Relaxed structures from a DFT study of interstitial O at the As core of the perfect 60° dislocation in GaAs (F-43m)

They can include metastable forms and reference structures, such as a clean host or a free molecule. Learned potentials proposed many of the starting structures, and made any amorphous part.

The defect in the dipole's cell (As288Ga288O), relaxed in r2SCAN:
577
Lattice="18.9511 -19.7375 -0.8986 22.6495 19.7375 0.508 0 0 16.0337" pbc="T T T"
As 24.831 -0.435 -0.222
As 23.022 -3.713 0.013
Ga 18.343 -2.88 -0.005
Ga 25.328 -2.873 0.016
Ga 23.193 -6.18 0.138
As 16.103 -3.761 0.081
As 20.608 -16.871 0.195
As 23.204 -13.595 0.233
Ga 25.572 -12.785 0.238
As 25.62 -10.283 0.221
Ga 20.945 -9.465 0.217
As 20.885 -7 0.158
As 27.962 -6.907 0.199
Ga 16.279 -6.2 0.215
As 30.34 -3.432 0.188
Ga 23.006 -16.083 0.262
Ga 16.114 -16.042 0.261
As 16.284 -13.588 0.322
Ga 18.593 -12.752 0.261
As 18.636 -10.293 0.262
Ga 27.964 -9.425 0.265
Ga 30.306 -5.989 0.269
Ga 14.08 -9.483 0.379
As 14.02 -7.062 0.381
Ga 11.644 -3.014 0.396
As 11.112 -0.654 0.377
As 11.795 -10.293 0.508
Ga 32.875 -2.742 0.493
Ga 9.482 -6.372 0.615
As 7.167 -7.054 0.719
As 9.471 -3.995 0.742
As 40.406 -0.442 0.655
As 33.498 -0.321 0.74
Ga 35.905 0.439 0.691
As 36.453 2.862 0.836
Ga 5.157 -2.864 0.866
Ga 8.024 0.311 1.031
Ga 1.171 0.436 1.037
As 8.76 2.646 0.951
Ga 32.142 3.968 1.008
Ga 34.453 7.04 0.958
As 5.632 -0.458 1.072
As 29.907 3.109 1.148
As 32.139 6.355 1.061
As 11.377 6.113 1.2
Ga 27.571 7.074 1.242
Ga 29.822 10.279 1.16
Ga 13.688 6.968 1.313
As 13.688 9.481 1.276
As 27.529 9.493 1.256
Ga 16.022 10.288 1.349
Ga 22.979 10.277 1.349
Ga 25.333 13.583 1.334
Ga 25.458 3.74 1.42
As 18.419 6.149 1.414
As 25.323 6.185 1.356
Ga 20.72 6.979 1.407
As 20.677 9.441 1.376
As 23.031 12.733 1.377
As 16.077 12.773 1.353
Ga 18.432 13.56 1.393
As 25.495 16.029 1.415
As 16.301 2.836 1.481
As 23.224 2.857 1.515
Ga 11.303 3.565 1.529
Ga 18.588 3.681 1.499
As 18.621 16.023 1.455
Ga 20.991 16.861 1.459
As 14.459 -0.555 1.568
Ga 16.686 0.388 1.683
Ga 23.63 0.417 1.74
As 21.373 -0.444 1.761
As 28.277 -0.36 1.776
As 19.523 -3.721 2.023
Ga 21.803 -2.886 1.986
As 26.608 -3.656 2.064
Ga 14.941 -2.929 2.064
Ga 28.954 -2.773 2.122
Ga 30.27 0.902 2.07
Ga 19.521 -16.038 2.214
Ga 22.066 -12.752 2.231
As 22.107 -10.28 2.223
Ga 24.441 -9.467 2.217
As 17.43 -7.017 2.223
As 24.399 -6.985 2.158
Ga 19.711 -6.177 2.153
Ga 26.724 -6.137 2.184
As 17.183 -16.89 2.255
As 19.723 -13.576 2.257
Ga 15.191 -12.735 2.339
As 29.143 -10.263 2.283
Ga 17.497 -9.466 2.27
As 31.491 -6.867 2.306
As 15.21 -10.3 2.368
Ga 12.878 -6.261 2.4
As 12.748 -3.85 2.384
Ga 10.649 -9.524 2.535
Ga 33.865 -6.114 2.453
As 34.018 -3.631 2.505
As 10.622 -7.128 2.592
Ga 36.45 -2.864 2.567
Ga 6.083 -6.203 2.746
As 36.96 -0.434 2.686
Ga 39.339 0.415 2.672
As 6.164 -3.776 2.847
Ga 8.466 -3.073 2.782
Ga 32.57 0.726 2.789
Ga 35.461 3.785 2.859
As 35.547 6.207 2.942
As 2.224 -0.436 3.037
As 33.171 3.082 2.982
As 9.038 -0.706 3.064
Ga 4.564 0.491 3.061
As 5.258 2.817 3.086
Ga 8.368 3.757 3.078
O 10.289 3.963 3.108
As 7.827 6.174 3.139
Ga 31.005 7.115 3.088
As 30.973 9.515 3.143
Ga 28.768 3.904 3.169
As 28.725 6.311 3.229
Ga 10.202 6.953 3.202
As 12.908 2.64 3.349
As 24.121 9.454 3.347
Ga 12.506 10.345 3.258
Ga 26.402 10.306 3.276
As 26.433 12.74 3.323
As 26.607 2.912 3.43
As 14.9 6.119 3.357
As 21.893 6.157 3.417
Ga 17.212 6.965 3.404
Ga 24.17 7.005 3.364
As 17.193 9.446 3.363
Ga 19.515 10.261 3.381
As 19.576 12.728 3.396
Ga 21.901 13.559 3.39
Ga 24.417 16.88 3.433
Ga 13.245 0.221 3.508
As 19.786 2.856 3.541
Ga 15.116 3.625 3.491
Ga 22.056 3.7 3.505
As 22.088 16.015 3.456
As 17.911 -0.448 3.733
Ga 20.172 0.409 3.726
Ga 27.049 0.495 3.729
As 24.829 -0.434 3.787
As 23.02 -3.713 4.02
Ga 18.341 -2.88 4.004
Ga 25.327 -2.872 4.024
Ga 23.017 -16.086 4.125
Ga 23.193 -6.179 4.145
As 16.099 -3.754 4.095
As 20.616 -16.873 4.217
As 23.207 -13.599 4.227
Ga 25.577 -12.794 4.239
As 25.622 -10.289 4.232
Ga 20.944 -9.464 4.223
As 20.884 -6.999 4.166
As 27.963 -6.913 4.215
Ga 16.278 -6.193 4.225
As 30.339 -3.433 4.199
Ga 16.114 -16.042 4.271
As 16.284 -13.588 4.331
Ga 18.593 -12.751 4.264
As 18.636 -10.292 4.27
Ga 27.966 -9.435 4.272
Ga 30.306 -5.991 4.28
Ga 14.08 -9.483 4.385
As 14.02 -7.061 4.386
Ga 11.645 -2.994 4.405
As 11.142 -0.622 4.367
As 11.795 -10.293 4.516
Ga 32.874 -2.742 4.503
Ga 9.484 -6.362 4.62
As 7.17 -7.05 4.727
As 9.474 -3.982 4.746
As 40.406 -0.443 4.672
As 33.497 -0.321 4.75
Ga 35.905 0.439 4.701
As 36.452 2.862 4.845
Ga 11.14 3.569 4.806
Ga 5.163 -2.86 4.873
As 5.655 -0.452 5.047
Ga 1.172 0.435 5.048
Ga 32.141 3.967 5.016
Ga 34.453 7.04 4.966
Ga 8.064 0.297 5.053
As 32.139 6.355 5.069
As 8.728 2.667 5.24
As 29.906 3.109 5.155
As 11.343 6.071 5.248
Ga 27.571 7.076 5.25
Ga 29.824 10.282 5.168
Ga 13.677 6.924 5.344
As 13.675 9.452 5.28
As 27.531 9.495 5.264
Ga 25.335 13.585 5.343
Ga 25.458 3.741 5.429
As 18.422 6.151 5.423
As 25.323 6.186 5.365
Ga 20.721 6.981 5.417
As 20.679 9.443 5.385
Ga 16.011 10.273 5.357
Ga 22.98 10.279 5.359
As 23.033 12.734 5.385
As 16.072 12.763 5.362
Ga 18.428 13.555 5.404
As 25.5 16.032 5.421
As 16.323 2.839 5.545
As 23.224 2.858 5.526
Ga 18.602 3.685 5.539
As 18.619 16.019 5.466
Ga 20.99 16.859 5.471
As 14.474 -0.546 5.628
Ga 16.704 0.391 5.697
Ga 23.629 0.419 5.75
As 21.373 -0.443 5.77
As 28.275 -0.36 5.785
As 19.522 -3.719 6.032
Ga 21.802 -2.885 5.995
As 26.606 -3.656 6.073
Ga 14.944 -2.925 6.092
Ga 28.952 -2.773 6.131
Ga 30.269 0.901 6.078
Ga 19.518 -16.033 6.22
Ga 22.063 -12.757 6.225
As 22.107 -10.283 6.228
Ga 24.439 -9.465 6.221
As 17.429 -7.016 6.231
As 24.397 -6.984 6.165
Ga 19.71 -6.175 6.162
Ga 26.722 -6.137 6.193
As 17.181 -16.891 6.266
As 19.72 -13.573 6.264
Ga 15.19 -12.733 6.347
As 29.123 -10.317 6.3
Ga 17.496 -9.464 6.277
As 31.48 -6.891 6.314
As 15.209 -10.298 6.376
Ga 12.879 -6.261 6.404
As 12.751 -3.851 6.387
Ga 10.65 -9.522 6.541
Ga 33.855 -6.127 6.461
As 34.012 -3.641 6.514
As 10.621 -7.125 6.597
Ga 36.445 -2.869 6.576
As 36.957 -0.437 6.696
Ga 39.335 0.413 6.684
Ga 6.082 -6.206 6.755
Ga 8.468 -3.094 6.796
Ga 32.568 0.726 6.798
As 6.163 -3.779 6.854
Ga 35.459 3.786 6.866
As 35.547 6.207 6.949
As 2.259 -0.42 7.045
As 33.169 3.082 6.99
As 9.046 -0.734 7.082
Ga 4.643 0.433 7.07
As 5.149 2.864 7.1
Ga 31.006 7.115 7.096
As 12.676 2.732 7.239
Ga 7.591 3.6 7.178
Ga 28.769 3.905 7.177
As 7.772 6.096 7.161
As 28.726 6.311 7.237
Ga 10.161 6.884 7.237
As 30.974 9.515 7.151
Ga 12.494 10.31 7.262
Ga 26.402 10.305 7.285
As 26.434 12.739 7.332
As 26.607 2.912 7.439
As 14.899 6.103 7.371
As 21.895 6.158 7.426
Ga 17.212 6.955 7.413
Ga 24.171 7.006 7.373
As 17.188 9.438 7.37
As 24.122 9.455 7.356
Ga 19.512 10.259 7.389
As 19.577 12.726 7.405
Ga 21.904 13.561 7.399
Ga 24.433 16.888 7.441
Ga 13.177 0.332 7.489
Ga 14.969 3.597 7.483
Ga 22.066 3.702 7.521
As 22.098 16.019 7.465
As 19.8 2.854 7.564
Ga 20.177 0.406 7.74
Ga 27.049 0.495 7.738
As 17.915 -0.446 7.751
As 24.828 -0.433 7.796
As 23.019 -3.712 8.029
Ga 18.344 -2.879 8.017
Ga 25.326 -2.87 8.032
As 16.104 -3.757 8.111
As 20.618 -16.867 8.223
Ga 23 -16.037 8.212
As 23.196 -13.568 8.244
As 25.616 -10.282 8.24
Ga 20.943 -9.463 8.228
As 20.883 -6.998 8.174
As 27.962 -6.921 8.221
Ga 16.279 -6.196 8.237
Ga 23.191 -6.178 8.153
As 30.338 -3.44 8.206
Ga 16.107 -16.04 8.277
As 16.282 -13.586 8.338
Ga 25.569 -12.779 8.254
Ga 18.591 -12.747 8.272
As 18.633 -10.289 8.278
Ga 27.963 -9.444 8.283
Ga 30.304 -5.999 8.287
Ga 14.08 -9.482 8.394
As 14.019 -7.06 8.394
Ga 11.652 -3.011 8.411
As 11.148 -0.645 8.368
As 11.795 -10.293 8.522
Ga 32.872 -2.746 8.511
Ga 9.486 -6.373 8.63
As 7.171 -7.052 8.735
As 40.415 -0.443 8.677
Ga 35.9 0.438 8.71
As 9.48 -3.994 8.758
As 33.493 -0.324 8.758
Ga 5.178 -2.855 8.883
As 36.448 2.862 8.853
Ga 32.141 3.968 9.024
Ga 34.453 7.04 8.973
As 5.711 -0.444 9.075
Ga 8.143 0.339 9.065
Ga 1.187 0.434 9.054
As 8.833 2.739 9.148
As 32.139 6.356 9.077
As 29.906 3.109 9.163
Ga 11.435 3.418 9.25
Ga 29.824 10.28 9.177
As 11.33 5.985 9.262
Ga 13.66 6.91 9.338
Ga 27.573 7.075 9.258
As 13.664 9.438 9.29
As 27.532 9.494 9.273
Ga 25.462 3.741 9.44
As 18.419 6.147 9.432
As 25.325 6.186 9.373
Ga 20.72 6.978 9.425
As 20.677 9.441 9.393
Ga 16.005 10.263 9.364
Ga 22.98 10.279 9.367
As 23.034 12.735 9.394
As 16.067 12.754 9.37
Ga 18.425 13.551 9.411
Ga 25.338 13.588 9.351
As 25.509 16.038 9.431
As 16.279 2.832 9.518
As 23.229 2.857 9.54
Ga 18.572 3.681 9.536
As 18.62 16.016 9.473
Ga 20.993 16.858 9.478
As 14.454 -0.535 9.598
Ga 16.688 0.389 9.709
As 21.375 -0.444 9.783
As 28.277 -0.361 9.791
Ga 23.631 0.418 9.76
As 19.524 -3.72 10.043
Ga 21.803 -2.886 10.005
As 26.606 -3.656 10.078
Ga 14.937 -2.915 10.094
Ga 28.953 -2.775 10.137
Ga 30.269 0.901 10.085
Ga 19.51 -16.029 10.226
Ga 22.051 -12.741 10.247
As 22.102 -10.273 10.238
Ga 24.436 -9.462 10.234
As 17.428 -7.015 10.243
As 24.396 -6.982 10.173
Ga 19.711 -6.177 10.172
Ga 26.721 -6.136 10.197
As 17.177 -16.889 10.269
As 19.715 -13.57 10.272
As 29.123 -10.327 10.305
Ga 17.496 -9.464 10.288
As 31.479 -6.894 10.322
Ga 15.191 -12.733 10.355
As 15.21 -10.298 10.384
Ga 12.881 -6.264 10.416
As 12.75 -3.854 10.4
Ga 33.855 -6.13 10.468
As 34.012 -3.643 10.521
Ga 10.652 -9.528 10.55
As 10.625 -7.132 10.607
Ga 36.446 -2.87 10.582
As 36.958 -0.438 10.701
Ga 39.337 0.413 10.686
Ga 6.083 -6.208 10.763
Ga 8.469 -3.093 10.798
Ga 32.567 0.727 10.806
As 6.166 -3.78 10.865
Ga 35.457 3.787 10.875
As 33.168 3.083 10.998
As 35.547 6.208 10.958
As 9.047 -0.729 11.099
As 2.265 -0.419 11.052
Ga 4.647 0.435 11.076
As 5.19 2.86 11.11
Ga 7.66 3.601 11.133
Ga 31.006 7.114 11.104
Ga 28.772 3.904 11.186
As 7.767 6.099 11.168
As 28.727 6.31 11.245
Ga 10.153 6.87 11.239
As 30.974 9.514 11.159
Ga 12.491 10.307 11.273
Ga 26.402 10.305 11.292
As 26.434 12.74 11.34
As 12.673 2.71 11.371
As 26.612 2.911 11.448
As 14.887 6.115 11.376
As 21.896 6.156 11.433
Ga 17.211 6.957 11.419
Ga 24.172 7.004 11.38
As 17.185 9.438 11.379
As 24.122 9.454 11.363
Ga 19.512 10.258 11.396
As 19.576 12.725 11.413
Ga 21.904 13.561 11.406
Ga 24.435 16.887 11.449
Ga 13.171 0.258 11.489
Ga 14.997 3.626 11.474
Ga 22.053 3.7 11.525
As 22.099 16.019 11.472
As 19.781 2.853 11.563
Ga 20.169 0.407 11.747
Ga 27.053 0.494 11.746
As 17.906 -0.446 11.759
As 24.832 -0.435 11.804
As 23.022 -3.713 12.037
Ga 18.341 -2.879 12.025
Ga 25.328 -2.872 12.04
As 16.097 -3.748 12.118
As 20.611 -16.867 12.218
Ga 22.989 -16.035 12.208
As 25.615 -10.28 12.247
Ga 20.943 -9.464 12.245
As 20.884 -6.999 12.184
As 27.961 -6.914 12.223
Ga 16.276 -6.19 12.246
Ga 23.192 -6.179 12.162
As 30.338 -3.437 12.212
Ga 16.108 -16.04 12.285
As 16.281 -13.586 12.347
As 23.195 -13.567 12.251
Ga 25.571 -12.779 12.273
Ga 18.59 -12.749 12.285
As 18.635 -10.292 12.287
Ga 27.959 -9.433 12.283
Ga 30.304 -5.995 12.293
Ga 14.081 -9.484 12.403
As 14.02 -7.062 12.404
Ga 11.648 -3.02 12.425
As 11.138 -0.65 12.398
As 11.796 -10.294 12.534
Ga 32.873 -2.744 12.517
Ga 9.485 -6.377 12.635
As 7.169 -7.055 12.744
As 40.412 -0.443 12.681
Ga 35.902 0.439 12.715
As 9.475 -4 12.76
As 33.495 -0.323 12.765
Ga 5.176 -2.856 12.894
As 36.448 2.862 12.86
Ga 32.142 3.969 13.034
Ga 34.454 7.04 12.984
As 5.702 -0.445 13.085
Ga 8.132 0.333 13.086
Ga 1.181 0.434 13.059
As 8.803 2.742 13.147
As 32.139 6.356 13.086
As 29.907 3.109 13.174
Ga 29.823 10.278 13.185
As 11.322 5.998 13.269
Ga 27.572 7.074 13.266
As 13.664 9.439 13.301
As 27.531 9.493 13.28
Ga 11.371 3.438 13.361
Ga 25.462 3.74 13.444
As 18.421 6.149 13.436
As 25.324 6.185 13.381
Ga 13.659 6.912 13.358
Ga 20.722 6.977 13.431
As 20.678 9.44 13.4
Ga 16.006 10.263 13.375
Ga 22.98 10.278 13.374
As 23.034 12.735 13.401
As 16.067 12.755 13.378
Ga 18.425 13.551 13.419
Ga 25.337 13.588 13.359
As 25.508 16.038 13.44
As 16.256 2.838 13.53
As 23.229 2.856 13.539
Ga 18.56 3.682 13.539
As 18.619 16.016 13.48
Ga 20.992 16.858 13.484
As 14.438 -0.52 13.624
Ga 16.679 0.393 13.715
As 21.375 -0.445 13.787
As 28.278 -0.36 13.801
Ga 23.632 0.416 13.766
As 19.525 -3.721 14.049
Ga 21.805 -2.887 14.012
As 26.608 -3.655 14.087
Ga 14.931 -2.909 14.104
Ga 28.954 -2.773 14.146
Ga 30.271 0.902 14.095
Ga 19.515 -16.032 14.236
Ga 24.438 -9.462 14.245
As 17.431 -7.02 14.247
As 24.397 -6.982 14.181
Ga 19.711 -6.178 14.18
Ga 26.723 -6.135 14.205
As 17.179 -16.891 14.275
As 19.718 -13.573 14.282
Ga 22.059 -12.757 14.269
As 22.107 -10.283 14.25
As 29.119 -10.293 14.304
Ga 17.497 -9.467 14.296
As 31.482 -6.883 14.329
Ga 15.191 -12.734 14.366
As 15.21 -10.299 14.395
Ga 12.881 -6.267 14.425
As 12.75 -3.857 14.411
Ga 33.858 -6.124 14.476
As 34.014 -3.638 14.528
Ga 10.65 -9.524 14.56
As 10.622 -7.128 14.617
Ga 36.447 -2.867 14.589
As 36.957 -0.436 14.707
Ga 39.335 0.414 14.693
Ga 6.079 -6.211 14.77
Ga 8.465 -3.109 14.803
Ga 32.569 0.727 14.814
As 6.159 -3.786 14.875
Ga 35.46 3.786 14.884
As 33.171 3.083 15.007
As 35.547 6.207 14.967
As 9.019 -0.753 15.114
As 2.248 -0.42 15.059
Ga 4.627 0.434 15.08
As 5.124 2.864 15.115
Ga 7.558 3.591 15.109
Ga 31.006 7.114 15.113
Ga 28.77 3.904 15.195
As 7.774 6.095 15.174
Ga 10.161 6.919 15.239
As 30.973 9.514 15.168
As 28.726 6.31 15.254
Ga 12.496 10.321 15.282
Ga 26.4 10.303 15.3
As 26.43 12.736 15.348
As 14.904 6.122 15.382
As 21.893 6.156 15.442
Ga 17.221 6.96 15.425
Ga 24.17 7.004 15.388
As 17.191 9.442 15.388
As 24.12 9.453 15.371
Ga 19.515 10.26 15.404
As 19.578 12.727 15.42
Ga 21.904 13.561 15.414
Ga 13.135 0.299 15.507
As 12.619 2.752 15.472
As 26.608 2.911 15.456
Ga 14.962 3.626 15.492
Ga 22.06 3.7 15.525
As 22.096 16.019 15.48
Ga 24.429 16.887 15.456
As 19.792 2.852 15.556
As 17.909 -0.448 15.759
Ga 20.172 0.405 15.75
Ga 27.051 0.494 15.754
